Calculated properties

ωB97X-D3(BJ) predicts that gaseous GeCl2(OH)2⁺ (doublet, cation of: dichlorodihydroxygermane) has a charge on the Ge atom from Hirshfeld population analysis (HPA) of 0.68 e, a per-atom Cl Hirshfeld charge of 0.17 e, a net charge of each hydroxo group from Hirshfeld population analysis of -0.02 e, a Hirshfeld spin population on the Ge atom of 0.01, a Hirshfeld spin on each Cl of 0.50 and a Hirshfeld spin density on each hydroxide ligand of 0.00.

ωB97X-D3(BJ) gives gaseous GeMe2(vinyl)⁺ (singlet, cation of: dimethyl(vinyl)germanium) a charge on the Ge atom from Hirshfeld population analysis (HPA) of 0.69 e, a Hirshfeld charge on each CH3 ligand of 0.09 e and a net Hirshfeld charge of the vinyl fragment of 0.14 e.

ωB97X-D3(BJ) predicts that gaseous GeH2Me⁻ (singlet, anion of: dihydrido(methyl)germanium) has a charge on the Ge atom from Hirshfeld population analysis (HPA) of -0.35 e, a stockholder (Hirshfeld) charge on each H atom attached solely to the central Ge of -0.17 e and a methyl ligand charge (Hirshfeld) of -0.31 e.

ωB97X-D3(BJ) gives gaseous GeCl3(OH)⁺ (doublet, cation of: trichloro(hydroxy)germane) a charge on the Ge atom from Hirshfeld population analysis (HPA) of 0.59 e, a least positive Hirshfeld partial charge among the chlorine atoms of 0.04 e, a Hirshfeld charge of the most positive chlorine atom of 0.19 e, a Hirshfeld partial charge of the OH fragment of -0.03 e, a Hirshfeld spin population on the Ge atom of 0.01 and a lowest Hirshfeld spin population (Nα − Nβ) on one Cl atom of 0.00.

ωB97X-D3(BJ) gives gaseous GeCp(OH)⁺ (doublet, rearranged, cation of: (cyclopentadienyl)(hydroxo)germanium) a charge on the Ge atom from Hirshfeld population analysis (HPA) of 0.56 e and a Hirshfeld spin population on the Ge atom of 0.02.

ωB97X-D3(BJ) predicts that gaseous GeCl3(NHMe) (name: trichloro(methylamino)germane) has a charge on the Ge atom from Hirshfeld population analysis (HPA) of 0.46 e, a least positive Hirshfeld partial charge among the chlorine atoms of -0.14 e, a Hirshfeld charge of the most positive chlorine atom of -0.12 e and a Hirshfeld charge on the methylamido ligand of -0.06 e.

ωB97X-D3(BJ) gives gaseous GeH2(SMe2)⁻ (doublet, in loosely held pieces, anion of: (dimethyl sulfide)dihydridogermanium) a charge on the Ge atom from Hirshfeld population analysis (HPA) of -0.54 e and a Hirshfeld spin population on the Ge atom of 0.89.

ωB97X-D3(BJ) predicts that gaseous GeCl3(OMe)⁺ (doublet, cation of: trichloro(methoxy)germane) has a charge on the Ge atom from Hirshfeld population analysis (HPA) of 0.54 e, a per-atom Cl Hirshfeld charge of 0.02 e, a total Hirshfeld charge of the OCH₃ ligand of 0.42 e, a Hirshfeld spin population on the Ge atom of 0.01, a Hirshfeld spin on each Cl of 0.02 and a Hirshfeld α − β electron population of the CH3O fragment of 0.96.

ωB97X-D3(BJ) predicts that gaseous GeN⁻ (singlet, anion of: germanium mononitride) has a charge on the Ge atom from Hirshfeld population analysis (HPA) of -0.33 e and a charge on the N atom from Hirshfeld population analysis (HPA) of -0.67 e.

ωB97X-D3(BJ) predicts that gaseous GeH2(PMe3) (name: dihydrido(trimethylphosphine)germanium) has a charge on the Ge atom from Hirshfeld population analysis (HPA) of -0.13 e, a stockholder (Hirshfeld) charge on each H atom attached solely to the central Ge of -0.11 e and a Hirshfeld charge on the trimethylphosphine ligand of 0.35 e.

ωB97X-D3(BJ) gives gaseous Ge(SiH3)4⁺ (doublet, cation of: tetrakis(silyl)germane) a charge on the Ge atom from Hirshfeld population analysis (HPA) of 0.12 e, a least positive Hirshfeld charge on one silyl ligand of 0.18 e, a most positive Hirshfeld charge on one silyl ligand of 0.26 e, a Hirshfeld spin population on the Ge atom of 0.40, a lowest Hirshfeld spin population on one silyl ligand of 0.03 and a highest Hirshfeld spin population on one silyl ligand of 0.26.

ωB97X-D3(BJ) predicts that gaseous GeCl3(NEtMe) (name: trichloro(ethylmethylamino)germane) has a charge on the Ge atom from Hirshfeld population analysis (HPA) of 0.45 e, a least positive Hirshfeld partial charge among the chlorine atoms of -0.15 e, a Hirshfeld charge of the most positive chlorine atom of -0.13 e and a Hirshfeld partial charge on the ethylmethylamino group of -0.05 e.

ωB97X-D3(BJ) gives gaseous GeMe(OMe)2 (name: dimethoxo(methyl)germanium) a charge on the Ge atom from Hirshfeld population analysis (HPA) of 0.41 e, a methyl ligand charge (Hirshfeld) of -0.03 e, a Hirshfeld partial charge of each methoxide ligand of -0.20 e, a Hirshfeld spin population on the Ge atom of 0.63, a Hirshfeld-partitioned spin population of the methyl fragment of 0.13 and a Hirshfeld spin population of each OMe group of 0.12.

ωB97X-D3(BJ) predicts that gaseous Ge(NCO)4 (name: tetrakis(isocyanato)germane) has a charge on the Ge atom from Hirshfeld population analysis (HPA) of 0.70 e and a Hirshfeld charge on each isocyanato ligand of -0.17 e.

ωB97X-D3(BJ) predicts that gaseous GeCl2(thf) (name: dichloro(tetrahydrofuran)germanium) has a charge on the Ge atom from Hirshfeld population analysis (HPA) of 0.26 e, a least positive Hirshfeld partial charge among the chlorine atoms of -0.26 e, a Hirshfeld charge of the most positive chlorine atom of -0.24 e and a Hirshfeld charge on the tetrahydrofuran ligand of 0.24 e.

ωB97X-D3(BJ) gives gaseous GeCl2(OMe) (name: dichloro(methoxo)germanium) a charge on the Ge atom from Hirshfeld population analysis (HPA) of 0.42 e, a least positive Hirshfeld partial charge among the chlorine atoms of -0.15 e, a Hirshfeld charge of the most positive chlorine atom of -0.14 e, a total Hirshfeld charge of the OCH₃ ligand of -0.14 e, a Hirshfeld spin population on the Ge atom of 0.58 and a Hirshfeld spin on each Cl of 0.14.